Relaxed structures from a DFT study of Cl2 adsorbed on hydroxylated wurtzite ZnO(0001), with 5.6 bridging OH per nm²

They can include metastable forms and reference structures, such as a clean host or a free molecule. Learned potentials proposed many of the starting structures, and made any amorphous part.

A slab (Cl2H12O54Zn48), relaxed in r2SCAN+rVV10 with the first 54 atoms held:
116
Lattice="11.174 0 0 -5.587 9.677 0 0 0 29" pbc="T T F"
H 0.863 1.576 5
H 6.45 1.576 5
H 0.863 4.802 5
H 6.45 4.801 5
H 0.863 8.027 5
H 6.45 8.027 5
O 0.86 1.577 5.964
O 6.447 1.577 5.964
O 3.672 3.197 5.997
O 9.259 3.197 5.997
O 0.86 4.803 5.964
O 6.447 4.803 5.964
O -1.915 6.423 5.997
O 3.672 6.423 5.997
O 0.86 8.028 5.964
O 6.447 8.029 5.964
O -1.915 9.648 5.997
O 3.672 9.649 5.997
Zn 4.475 1.585 6.592
Zn 10.062 1.585 6.592
Zn 1.898 3.19 6.626
Zn 7.486 3.19 6.626
Zn -1.112 4.81 6.592
Zn 4.475 4.81 6.592
Zn -3.688 6.416 6.626
Zn 1.899 6.416 6.626
Zn -1.112 8.036 6.592
Zn 4.475 8.036 6.592
Zn -3.688 9.642 6.626
Zn 1.898 9.642 6.626
O 4.606 1.587 8.586
O 10.193 1.587 8.586
O 1.752 3.179 8.559
O 7.339 3.179 8.559
O -0.981 4.812 8.586
O 4.606 4.812 8.586
O 1.752 6.405 8.559
O 7.339 6.405 8.559
O -0.981 8.038 8.586
O 4.606 8.038 8.586
O -3.836 9.63 8.559
O 1.752 9.63 8.559
Zn 3.638 3.2 9.166
Zn 9.225 3.2 9.166
Zn -1.949 6.425 9.166
Zn 3.638 6.425 9.166
Zn -1.949 9.651 9.166
Zn 3.638 9.651 9.166
Zn 0.864 1.565 9.272
Zn 6.451 1.565 9.272
Zn 0.864 4.791 9.272
Zn 6.451 4.79 9.272
Zn 0.864 8.016 9.272
Zn 6.451 8.016 9.272
O 3.579 3.2 11.124
O 9.172 3.203 11.13
O -1.991 6.406 11.14
O 3.61 6.427 11.127
O -1.975 9.652 11.127
O 3.59 9.663 11.136
O 0.884 1.559 11.232
O 6.444 1.562 11.224
O 0.884 4.818 11.236
O 6.445 4.821 11.222
O 6.479 8.006 11.223
O 0.897 8.051 11.222
Zn 4.541 1.604 11.739
Zn 10.144 1.595 11.697
Zn -1.025 4.8 11.721
Zn 4.54 4.8 11.73
Zn -1.017 8.029 11.673
Zn 4.565 8.046 11.689
Zn 1.783 3.188 11.933
Zn 7.333 3.191 11.885
Zn 1.805 6.445 11.912
Zn -3.781 9.61 11.904
Zn 7.375 6.401 11.965
Zn 1.787 9.658 11.972
O 10.147 1.652 13.643
O -1.022 8.016 13.598
O 4.56 8.081 13.616
O 4.467 1.635 13.669
O -1.017 4.755 13.678
O 4.476 4.795 13.658
O 7.301 3.2 13.848
O 1.716 3.178 13.921
O 1.846 6.498 13.909
O -3.74 9.559 13.902
O 7.41 0.015 13.977
O 7.416 6.381 13.971
Zn 9.169 3.196 14.25
Zn 9.328 0.015 14.341
Zn -1.841 6.412 14.325
Zn 3.746 6.461 14.33
Zn -1.838 9.63 14.311
Zn 0.776 1.476 14.399
Zn 0.791 4.909 14.438
Zn 3.652 3.224 14.49
Zn 6.243 1.61 14.59
Zn 6.245 4.796 14.571
Zn 6.293 8.005 14.578
Zn 0.706 8.072 14.578
O 10.952 0.052 15.657
O 5.449 3.211 15.736
O -0.242 6.433 15.662
O 5.311 6.47 15.695
O -0.294 9.639 15.693
O -1.697 3.022 16.308
H 10.863 0.223 16.599
H -0.256 6.34 16.618
H 5.155 6.474 16.643
H -0.432 9.645 16.644
H 5.28 3.217 16.683
Cl 0.184 3.335 16.65
H -2.106 3.732 16.82
Cl 2.514 3.767 16.846

A slab (Cl2H12O54Zn48), relaxed in r2SCAN+rVV10 with the first 54 atoms held:
116
Lattice="11.174 0 0 -5.587 9.677 0 0 0 29" pbc="T T F"
H 0.863 1.576 5
H 6.45 1.576 5
H 0.863 4.802 5
H 6.45 4.801 5
H 0.863 8.027 5
H 6.45 8.027 5
O 0.86 1.577 5.964
O 6.447 1.577 5.964
O 3.672 3.197 5.997
O 9.259 3.197 5.997
O 0.86 4.803 5.964
O 6.447 4.803 5.964
O -1.915 6.423 5.997
O 3.672 6.423 5.997
O 0.86 8.028 5.964
O 6.447 8.029 5.964
O -1.915 9.648 5.997
O 3.672 9.649 5.997
Zn 4.475 1.585 6.592
Zn 10.062 1.585 6.592
Zn 1.898 3.19 6.626
Zn 7.486 3.19 6.626
Zn -1.112 4.81 6.592
Zn 4.475 4.81 6.592
Zn -3.688 6.416 6.626
Zn 1.899 6.416 6.626
Zn -1.112 8.036 6.592
Zn 4.475 8.036 6.592
Zn -3.688 9.642 6.626
Zn 1.898 9.642 6.626
O 4.606 1.587 8.586
O 10.193 1.587 8.586
O 1.752 3.179 8.559
O 7.339 3.179 8.559
O -0.981 4.812 8.586
O 4.606 4.812 8.586
O 1.752 6.405 8.559
O 7.339 6.405 8.559
O -0.981 8.038 8.586
O 4.606 8.038 8.586
O -3.836 9.63 8.559
O 1.752 9.63 8.559
Zn 3.638 3.2 9.166
Zn 9.225 3.2 9.166
Zn -1.949 6.425 9.166
Zn 3.638 6.425 9.166
Zn -1.949 9.651 9.166
Zn 3.638 9.651 9.166
Zn 0.864 1.565 9.272
Zn 6.451 1.565 9.272
Zn 0.864 4.791 9.272
Zn 6.451 4.79 9.272
Zn 0.864 8.016 9.272
Zn 6.451 8.016 9.272
O 3.594 3.178 11.121
O -1.953 6.437 11.127
O 3.615 6.43 11.136
O 3.629 9.641 11.14
O -1.968 9.652 11.112
O 0.85 1.533 11.203
O 6.453 1.546 11.246
O 9.164 3.231 11.2
O 0.866 4.815 11.242
O 6.452 4.815 11.23
O 0.888 8.019 11.215
O 6.48 8.009 11.198
Zn 10.144 1.583 11.723
Zn 4.532 4.797 11.703
Zn 4.528 1.568 11.774
Zn 1.762 3.148 11.84
Zn -1.025 4.866 11.783
Zn 4.6 8.028 11.753
Zn -1.019 8.058 11.759
Zn 7.292 3.185 11.887
Zn 1.809 6.436 11.93
Zn 7.416 6.439 11.918
Zn -3.771 9.605 11.905
Zn 1.816 9.6 11.913
O 4.505 4.732 13.641
O 4.508 1.627 13.707
O 10.103 1.683 13.689
O 4.654 8.019 13.684
O -0.983 8.117 13.664
O 1.662 3.086 13.793
O -1.044 4.873 13.791
O -3.74 9.598 13.831
O -3.685 6.392 13.86
O 1.862 6.422 13.924
O 1.908 9.579 13.896
O 7.226 3.183 13.995
Zn 9.143 3.276 14.023
Zn 3.566 3.196 14.346
Zn 0.843 4.776 14.335
Zn 6.328 1.437 14.418
Zn 6.308 4.944 14.382
Zn 3.767 6.419 14.357
Zn 3.796 9.636 14.363
Zn 0.784 1.435 14.458
Zn -1.879 9.65 14.543
Zn -1.821 6.582 14.563
Zn 0.753 8.046 14.627
Zn 6.436 8.016 14.705
O 10.913 0.091 15.679
O 5.508 0.15 15.728
O 5.337 6.265 15.669
O -0.186 6.777 15.936
O 3.273 3.278 16.309
O 0.817 4.44 16.331
Cl -3.004 8.059 16.438
H 0.563 5.378 16.546
H 10.9 0.178 16.636
H 1.744 4.213 16.575
H 5.305 6.161 16.624
H -0.61 7.306 16.621
H 5.355 0.321 16.662
Cl 2.649 1.747 16.66

A slab (Cl2H12O54Zn48), relaxed in r2SCAN+rVV10 with the first 54 atoms held:
116
Lattice="11.174 0 0 -5.587 9.677 0 0 0 29" pbc="T T F"
H 0.863 1.576 5
H 6.45 1.576 5
H 0.863 4.802 5
H 6.45 4.801 5
H 0.863 8.027 5
H 6.45 8.027 5
O 0.86 1.577 5.964
O 6.447 1.577 5.964
O 3.672 3.197 5.997
O 9.259 3.197 5.997
O 0.86 4.803 5.964
O 6.447 4.803 5.964
O -1.915 6.423 5.997
O 3.672 6.423 5.997
O 0.86 8.028 5.964
O 6.447 8.029 5.964
O -1.915 9.648 5.997
O 3.672 9.649 5.997
Zn 4.475 1.585 6.592
Zn 10.062 1.585 6.592
Zn 1.898 3.19 6.626
Zn 7.486 3.19 6.626
Zn -1.112 4.81 6.592
Zn 4.475 4.81 6.592
Zn -3.688 6.416 6.626
Zn 1.899 6.416 6.626
Zn -1.112 8.036 6.592
Zn 4.475 8.036 6.592
Zn -3.688 9.642 6.626
Zn 1.898 9.642 6.626
O 4.606 1.587 8.586
O 10.193 1.587 8.586
O 1.752 3.179 8.559
O 7.339 3.179 8.559
O -0.981 4.812 8.586
O 4.606 4.812 8.586
O 1.752 6.405 8.559
O 7.339 6.405 8.559
O -0.981 8.038 8.586
O 4.606 8.038 8.586
O -3.836 9.63 8.559
O 1.752 9.63 8.559
Zn 3.638 3.2 9.166
Zn 9.225 3.2 9.166
Zn -1.949 6.425 9.166
Zn 3.638 6.425 9.166
Zn -1.949 9.651 9.166
Zn 3.638 9.651 9.166
Zn 0.864 1.565 9.272
Zn 6.451 1.565 9.272
Zn 0.864 4.791 9.272
Zn 6.451 4.79 9.272
Zn 0.864 8.016 9.272
Zn 6.451 8.016 9.272
O 3.578 0 11.143
O 3.598 3.184 11.146
O 9.178 3.213 11.138
O -1.95 6.436 11.123
O 3.626 6.388 11.114
O 3.593 9.613 11.144
O 0.842 1.573 11.211
O 0.878 4.773 11.198
O 6.479 4.819 11.234
O 0.89 8.023 11.222
O 6.439 8.031 11.217
O 6.477 1.579 11.265
Zn 10.116 1.577 11.7
Zn -1.007 4.814 11.738
Zn 4.565 4.793 11.74
Zn -1.024 8.066 11.685
Zn 4.559 1.59 11.76
Zn 4.542 7.993 11.765
Zn 1.761 3.172 11.926
Zn 7.382 3.218 11.938
Zn 1.81 6.37 11.871
Zn 7.408 6.453 11.882
Zn -3.847 9.646 11.915
Zn 1.793 9.619 11.937
O 10.005 1.567 13.626
O -1.001 8.171 13.622
O 4.582 1.597 13.732
O 4.619 4.722 13.681
O -0.985 4.849 13.663
O 4.483 7.914 13.699
O 1.836 6.333 13.802
O -3.662 6.534 13.848
O 1.744 3.104 13.889
O -3.899 9.653 13.896
O 7.386 3.283 13.988
O 1.775 9.574 13.996
Zn 3.577 0.005 14.259
Zn 3.613 3.204 14.312
Zn -1.841 3.25 14.347
Zn -1.78 6.5 14.321
Zn 3.722 9.579 14.348
Zn 6.439 1.59 14.419
Zn 6.422 4.979 14.42
Zn 0.792 7.869 14.359
Zn 3.706 6.279 14.514
Zn 0.601 1.58 14.567
Zn 6.27 8.033 14.591
Zn 0.788 4.784 14.708
O -0.307 3.181 15.705
O 5.617 6.372 15.69
O -0.225 6.58 15.651
O 5.275 9.645 15.715
O -1.629 9.592 16.3
H 4.773 0.527 16.417
O 5.903 1.587 16.361
Cl 2.706 5.027 16.404
Cl 4.892 2.929 16.575
H 5.473 6.24 16.631
H -0.292 6.747 16.595
H -0.393 3.174 16.662
H 5.11 9.651 16.662
H 3.27 0.281 16.863

A slab (Cl2H12O54Zn48), relaxed in r2SCAN+rVV10 with the first 54 atoms held:
116
Lattice="11.174 0 0 -5.587 9.677 0 0 0 29" pbc="T T F"
H 0.863 1.576 5
H 6.45 1.576 5
H 0.863 4.802 5
H 6.45 4.801 5
H 0.863 8.027 5
H 6.45 8.027 5
O 0.86 1.577 5.964
O 6.447 1.577 5.964
O 3.672 3.197 5.997
O 9.259 3.197 5.997
O 0.86 4.803 5.964
O 6.447 4.803 5.964
O -1.915 6.423 5.997
O 3.672 6.423 5.997
O 0.86 8.028 5.964
O 6.447 8.029 5.964
O -1.915 9.648 5.997
O 3.672 9.649 5.997
Zn 4.475 1.585 6.592
Zn 10.062 1.585 6.592
Zn 1.898 3.19 6.626
Zn 7.486 3.19 6.626
Zn -1.112 4.81 6.592
Zn 4.475 4.81 6.592
Zn -3.688 6.416 6.626
Zn 1.899 6.416 6.626
Zn -1.112 8.036 6.592
Zn 4.475 8.036 6.592
Zn -3.688 9.642 6.626
Zn 1.898 9.642 6.626
O 4.606 1.587 8.586
O 10.193 1.587 8.586
O 1.752 3.179 8.559
O 7.339 3.179 8.559
O -0.981 4.812 8.586
O 4.606 4.812 8.586
O 1.752 6.405 8.559
O 7.339 6.405 8.559
O -0.981 8.038 8.586
O 4.606 8.038 8.586
O -3.836 9.63 8.559
O 1.752 9.63 8.559
Zn 3.638 3.2 9.166
Zn 9.225 3.2 9.166
Zn -1.949 6.425 9.166
Zn 3.638 6.425 9.166
Zn -1.949 9.651 9.166
Zn 3.638 9.651 9.166
Zn 0.864 1.565 9.272
Zn 6.451 1.565 9.272
Zn 0.864 4.791 9.272
Zn 6.451 4.79 9.272
Zn 0.864 8.016 9.272
Zn 6.451 8.016 9.272
O 3.571 3.184 11.112
O 9.151 3.19 11.141
O -2 6.431 11.135
O 3.587 6.408 11.127
O 3.613 9.614 11.13
O -1.97 9.652 11.117
O 0.855 1.582 11.21
O 6.5 1.57 11.242
O 0.854 4.823 11.218
O 6.491 4.807 11.247
O 0.89 8.007 11.226
O 6.476 8.048 11.24
Zn 4.572 1.594 11.674
Zn 10.126 1.576 11.707
Zn -1.048 4.803 11.707
Zn 4.554 4.791 11.66
Zn -1.018 8.037 11.703
Zn 4.56 8.002 11.724
Zn 1.812 0.009 11.905
Zn 1.748 3.202 11.907
Zn 7.379 6.44 11.941
Zn 1.808 9.604 11.924
Zn 7.362 3.188 11.989
Zn 1.789 6.399 11.975
O 4.592 1.636 13.595
O 10.056 1.552 13.629
O 4.558 4.72 13.572
O -1.141 4.8 13.633
O -1.038 8.066 13.631
O 4.579 7.919 13.668
O 1.882 0.085 13.885
O 1.707 3.218 13.864
O 1.855 9.544 13.924
O 1.82 6.369 13.966
O 7.375 6.511 13.994
O 7.302 3.188 14.083
Zn 3.771 0.033 14.349
Zn 3.597 3.17 14.259
Zn -1.86 6.455 14.338
Zn 3.76 9.568 14.346
Zn 6.339 1.452 14.448
Zn 9.267 3.169 14.385
Zn 3.728 6.306 14.383
Zn 6.38 8.2 14.41
Zn 6.288 4.895 14.469
Zn 0.663 1.626 14.592
Zn 0.632 4.785 14.593
Zn 0.708 7.979 14.583
O 5.38 9.546 15.632
O 5.365 0.068 15.67
O -0.331 3.186 15.683
O -0.285 6.436 15.687
O 5.031 5.751 15.871
O 4.245 3.058 16.137
H 4.337 3.971 16.472
H 11.081 0.057 16.576
H 5.191 0.286 16.592
H -0.301 3.021 16.634
H -0.382 6.425 16.644
H 5.311 6.352 16.568
Cl 2.677 2.275 17.118
Cl 0.873 1.397 18.213

A slab (Cl2H12O54Zn48), relaxed in r2SCAN+rVV10 with the first 54 atoms held:
116
Lattice="11.174 0 0 -5.587 9.677 0 0 0 29" pbc="T T F"
H 0.863 1.576 5
H 6.45 1.576 5
H 0.863 4.802 5
H 6.45 4.801 5
H 0.863 8.027 5
H 6.45 8.027 5
O 0.86 1.577 5.964
O 6.447 1.577 5.964
O 3.672 3.197 5.997
O 9.259 3.197 5.997
O 0.86 4.803 5.964
O 6.447 4.803 5.964
O -1.915 6.423 5.997
O 3.672 6.423 5.997
O 0.86 8.028 5.964
O 6.447 8.029 5.964
O -1.915 9.648 5.997
O 3.672 9.649 5.997
Zn 4.475 1.585 6.592
Zn 10.062 1.585 6.592
Zn 1.898 3.19 6.626
Zn 7.486 3.19 6.626
Zn -1.112 4.81 6.592
Zn 4.475 4.81 6.592
Zn -3.688 6.416 6.626
Zn 1.899 6.416 6.626
Zn -1.112 8.036 6.592
Zn 4.475 8.036 6.592
Zn -3.688 9.642 6.626
Zn 1.898 9.642 6.626
O 4.606 1.587 8.586
O 10.193 1.587 8.586
O 1.752 3.179 8.559
O 7.339 3.179 8.559
O -0.981 4.812 8.586
O 4.606 4.812 8.586
O 1.752 6.405 8.559
O 7.339 6.405 8.559
O -0.981 8.038 8.586
O 4.606 8.038 8.586
O -3.836 9.63 8.559
O 1.752 9.63 8.559
Zn 3.638 3.2 9.166
Zn 9.225 3.2 9.166
Zn -1.949 6.425 9.166
Zn 3.638 6.425 9.166
Zn -1.949 9.651 9.166
Zn 3.638 9.651 9.166
Zn 0.864 1.565 9.272
Zn 6.451 1.565 9.272
Zn 0.864 4.791 9.272
Zn 6.451 4.79 9.272
Zn 0.864 8.016 9.272
Zn 6.451 8.016 9.272
O 3.592 3.173 11.138
O 9.186 3.203 11.146
O -2.009 6.386 11.143
O 3.593 6.45 11.144
O -1.95 9.628 11.123
O 3.627 9.675 11.114
O 0.893 1.556 11.235
O 6.465 1.603 11.197
O 6.43 4.803 11.211
O 0.891 8.03 11.222
O 6.44 8.021 11.218
O 0.89 4.797 11.266
Zn 4.581 1.572 11.738
Zn 10.153 1.593 11.739
Zn 4.53 4.81 11.7
Zn -1.023 7.997 11.685
Zn -1.028 4.796 11.76
Zn 4.543 8.07 11.765
Zn 7.397 0.006 11.87
Zn 1.796 3.158 11.938
Zn 7.348 3.204 11.925
Zn 1.793 6.435 11.938
Zn 7.328 6.406 11.916
Zn -3.765 9.599 11.882
O 4.419 4.817 13.626
O -1 7.89 13.621
O 4.602 1.534 13.663
O 10.207 1.662 13.681
O -1.005 4.787 13.732
O 4.484 8.146 13.699
O 7.425 0.048 13.802
O -3.661 9.522 13.848
O 7.332 3.275 13.889
O 7.277 6.404 13.898
O 1.801 3.097 13.988
O 1.776 6.483 13.996
Zn 3.747 3.134 14.347
Zn 9.2 3.18 14.31
Zn -2.007 6.38 14.262
Zn 3.723 6.482 14.348
Zn -1.779 9.561 14.32
Zn 0.836 1.402 14.419
Zn 0.853 4.79 14.418
Zn 0.794 8.189 14.358
Zn 9.294 0.104 14.514
Zn 6.189 4.801 14.567
Zn 6.27 8.025 14.591
Zn 6.375 1.597 14.708
O -0.223 9.482 15.65
O 0.031 0.011 15.691
O 5.28 3.203 15.705
O 5.275 6.417 15.715
O -1.612 6.476 16.3
Cl 8.294 1.352 16.405
O 0.317 4.792 16.36
H -0.8 5.858 16.416
H 11.058 0.146 16.631
Cl -0.701 3.455 16.576
H -0.29 9.314 16.594
H 5.194 3.214 16.662
H 5.11 6.415 16.662
H -2.297 6.117 16.872
